SiH2(NMe2)2 adsorbed on TiN(111), with a full layer of NH in the places of the next N, adsorbed without dissociation, 1.08/nm²; r²SCAN+rVV10 (remark: an idealized termination); net Bader charge on the adsorbate: 0.01 e; work function change on adsorption: -0.04 eV
amorphous SiO2 with 4.1 OH per 100 Å² of surface, reaction Mo(CO)6 → Mo(CO)5* + CO at a full inhibitor layer of butyl(dimethylamino)dimethylsilane (bound by SiMe2(nBu)(NMe2) + H* → SiC6H15* + C2H7N; 2.1 per nm²), cell footprint 1.45 nm²; r²SCAN+rVV10 (remark: one patch of a glass that a learned potential made; the slab has a lower form); Bader charge of the reacting O atom at the transition state: -1.47 e; Bader charge of the reacting Mo atom at the transition state: 1.41 e; Bader charge of the reacting C atom at the transition state: 1.18 e
pristine W(110), reaction Mo(CO)6 → Mo(CO)5* + CO* at a full inhibitor layer of methanesulfonic acid (bound by MeSO3H → CH3SO3* + ½ H2; 6.1 per nm²), A = 1.48 nm², P = 10 Pa; transition-state theory on r²SCAN+rVV10 (remark: not checked against measurements; from a constrained structure, not a true saddle; with estimated vibrations); log10 of the prefactor of the reaction from the adsorbed state in s⁻¹ (250 °C): 10.0; log10 of the rate constant of the reaction from the adsorbed state in s⁻¹ (250 °C): -62.7
Si [Fd-3m], Pt interstitial at the (111) CTB, in the q = 0 charge state; r²SCAN (VASP) (remark: not checked against measurements); segregation energy (on the lowest site in the fault, negative if bound): -0.220 eV
OH/H-terminated Si0.5Ge0.5(100) (OH on Si and H on Ge in each dimer, alternating sides of the row), etch step (*Ge)(*GeH)(*Si)Si(OH) + HCl(g) → (*Ge)(*GeH)(*Si)SiCl + H2O(g) (HCl replacing OH), 1.22 nm² surface cell, reaction at Si breaking its 1.66 Å bond, initial-state bond distances 1.66 Å (O), 2.36 Å (Si), 2.40 Å (Ge) and 2.47 Å (Ge); HSE06-D3(BJ)//r²SCAN+rVV10 (remark: r2SCAN+rVV10 missed its lab check on barriers; one random arrangement of the alloy); activation barrier (from the adsorbed state): 0.82 eV; transition-state energy (relative to the separated reactants): 0.34 eV; reverse barrier (from the adsorbed products): 1.03 eV
solid Sn(C10H18P2) (C10H18P2 has SMILES CC(C)(C)C1=PC(C(C)(C)C)=P1), molecular crystal, space group C2/c, 2 formula units per primitive cell; rev-vdW-DF2 (remark: this method missed its lab check on differences between like compounds; probably too high, as the crystal has no thermal expansion or disorder); sublimation entropy at 298 K and 1 bar: 203 J/(mol K)
otherwise clean Si(001)-2×1, with one As atom just under the site, reaction H* + H* → H2(g) (recombinative desorption) at neighbouring atoms of two dimers in one row (Si-H and Si-H), 2.36 nm² cell; r²SCAN+rVV10 (remark: a bare dimer is flat rather than buckled in some state; its electronic state is in doubt); H-H distance at the transition state (a bond that the reaction forms): 0.81 Å; Si-H distance at the transition state (a bond that the reaction breaks, shorter of two): 2.20 Å; Si-H distance at the transition state (a bond that the reaction breaks, longer of two): 2.22 Å; lower bound on the transition state's imaginary frequency: 213 cm-1
InGaZnO4 in a low-density amorphous state at 5.53 g/cm³, O atom (neighbours Zn at 1.90 Å (which has 4 O), Ga at 1.95 Å (5 O), Zn at 1.98 Å (4 O), In at 2.32 Å (6 O)), defect-free, melt-quenched sample 1; r²SCAN (remark: not checked against measurements; a learned potential made the glass); initial-state O 1s binding-energy shift (relative to its element's mean in the defect-free film): 0.27 eV
β-Si3N4, complex of a substitutional carbon impurity at the silicon site and a silicon monovacancy (CSi–VSi), charge 0, spin 1, about C1 symmetry, nucleus: N with 1 N at 1.37 Å and 2 Si at 1.84 to 1.85 Å, 3.71 Å from the atom with the most spin; r²SCAN on HSE06 geometries (remark: the ground state is unsure; in a test radical the isotropic part was over 25% off the all-electron value); isotropic ¹⁴N hyperfine coupling a: 19.4 MHz; axial ¹⁴N hyperfine coupling b (A∥ = a + 2b): 11.1 MHz
pair of neutral Ne and I atoms in vacuum, collision: head-on, energy: CM frame, electronic state: lowest found; scalar-relativistic PBE0 (remark: not checked against measurements); distance of closest approach (at 1000 eV): 0.505 Å; distance of closest approach (at 3000 eV): 0.3355 Å
Al3Cu2 [P-3m1], DFT-r2SCAN optimised crystal structure; HSE06 + Boltzmann transport with a constant mean free path (remark: the same calculation in r2SCAN missed its lab check); apparent carrier density from the size of the mean Hall coefficient at 295 K: 2.44 ×10²² cm⁻³; Hall mobility at 295 K per nm of mean free path: 1.86 cm²/(V s)
GaAs, complex of a substitutional nitrogen impurity at the arsenic site and hydrogen in an interstitial position (N(As)–H(i)), charge +1, C3v symmetry, atom: the defect's H, with 1 N as neighbours; r²SCAN; single-atom (Einstein) wavenumber (stiffest axis, with all other atoms held): 3212 cm-1; single-atom (Einstein) wavenumber (middle axis, with all other atoms held): 848 cm-1; single-atom (Einstein) wavenumber (softest axis, with all other atoms held): 848 cm-1
InP, substitutional yttrium impurity at the indium site (YIn), zero net charge; r²SCAN; distance from Y to P (the 4 nearest P): 2.69 Å; stretching force constant between Y and P (the 4 nearest P): 6.2 eV/Å²
PF* on the Si-terminated RhSi(011) surface (MnP structure type, axes b < a < c); rev-vdW-DF2; shortest bond from adsorbate P to surface Si: 2.38 Å; shortest bond from adsorbate P to surface Rh: 2.38 Å; F-P bond length within the adsorbate: 1.63 Å
polar o-HfO2 with 6.25% of the cations replaced by Si, (001) film, -1% biaxial strain, Hf30Si2O64 SQS cell, homogeneous polarization switching via Pbcm with O crossing the cation planes; LDA (remark: not checked against measurements); switching barrier: 173.1 meV per formula unit; energy of the reversed state relative to the start, with the dopants left in place: 1.2 meV per formula unit; spontaneous polarization (half the charge switched along c): 78.0 μC/cm²
O atom loss from gaseous GaO2 to form GaO; B2GP-PLYP-D3(BJ)//ωB97X-D3(BJ) (remark: not checked against measurements); bond dissociation energy at 0 K: 3.18 eV
[MoO2(OH)(H2O)3]⁺(aq), distorted octahedral structure, 2S + 1 = 1; B3LYP-D4/C-PCM with no outer waters; bond length from Mo to oxo: 1.693 Å; bond length from Mo to hydroxide: 1.879 Å; shortest bond length from Mo to water: 2.191 Å; longest bond length from Mo to water: 2.300 Å
cyclopentadienyl adsorbates on the Al/Ir-terminated IrAl(110) surface, 1.79 nm² of surface per periodic cell; rev-vdW-DF2; work function (2.2 per nm²): 4.00 eV; mean Bader charge per adsorbate (2.2 per nm²): -0.55 e; work function (2.8 per nm²): 3.85 eV; mean Bader charge per adsorbate (2.8 per nm²): -0.74 e; work function (3.9 per nm²): 3.87 eV; mean Bader charge per adsorbate (3.9 per nm²): -0.46 e
P42/nmc tetragonal ZrO2, Y on 6.25% of cation sites, compensating O vacancies on 1.56% of O sites, lattice-matched to the polar phase's (111) plane under +2% biaxial strain, own minimum-energy orientation, cation disorder from a single Zr30Y2O63 SQS; r²SCAN (remark: not checked against measurements; the tetragonal cell is distorted, and is tetragonal only on average); mean optical permittivity: 4.92
wurtzite CdSe [P63mc], interstitial Si; DD-RSH-CAM (remark: a lower state may be missing; the guest may have taken a host atom's site; spin-orbit coupling matters here, and is left out; this method missed its lab check); transition level above valence band (+4/+2): 0.73 eV; transition level below conduction band (+4/+2): 1.37 eV
amorphous 1:3:2 indium-gallium-zinc oxide, O atom (bonded to 1 In, 1 Ga and 1 Zn; 3.00 Å from the defect) at an O vacancy (charge +2; the missing O was bonded to 1 In, 1 Ga and 1 Zn; nearest metals In at 2.4 Å, Zn at 2.4 Å, Ga at 3.2 Å, Ga at 3.3 Å and In at 3.4 Å); r²SCAN (remark: such values missed their lab check; a learned potential made the glass; includes a lasting rearrangement of the glass); quadrupole coupling C_Q of ¹⁷O: 6.23 MHz; field-gradient asymmetry η: 0.34
gaseous Cu(acac)2⁻, singlet, anion of: bis(acetylacetonato)copper; ωB97X-D3(BJ); shortest Cu-O distance (center to ligand): 2.092 Å; longest Cu-O distance (center to ligand): 2.114 Å; smallest O-Cu-O angle: 90 degrees; largest O-Cu-O angle: 121 degrees
reaction Rh(C2H4)2(Cp)* + O* → Rh(cyclo[CCHCHCHCH])(C2H4)2* + OH* on Rh(111) precovered with 10.2 O per nm², 1.57 nm² of surface per periodic cell; optB88-vdW//rev-vdW-DF2 (remark: the same calculation in rev-vdW-DF2 missed its lab check on clean surfaces' barriers; includes a transfer of charge that depends on the cell, and is probably overstated); activation barrier from the separately adsorbed reactants: 1.26 eV
ZnO, substitutional cobalt impurity at the zinc site (CoZn), charge +1, spin 2, about Cs symmetry, nucleus: Zn with 4 O at 1.96 to 2.03 Å, 3.23 Å from the atom with the most spin, mean of 2 alike; DD-PBE0 on HSE06 geometries (remark: the isotropic part lacks core polarization); isotropic ⁶⁷Zn hyperfine coupling a: -0.36 MHz; axial ⁶⁷Zn hyperfine coupling b (A∥ = a + 2b): 0.21 MHz